Calculated properties

At the r²SCAN+U shifted to the HSE06 gap level, NiGa2TeO6 in C2/c shows an absorption threshold for vertical transitions at α = 1 μm⁻¹ of 4.04 eV, a calculated optical absorption onset relative to E_g of 0.11 eV, an absorption threshold for vertical transitions at α = 10 μm⁻¹ of 4.13 eV, a direct-transition absorption coefficient α(589 nm) of 0.00 per μm and a η_max of an ideal 0.5 μm thick solar cell (direct transitions only) of 0.0 %.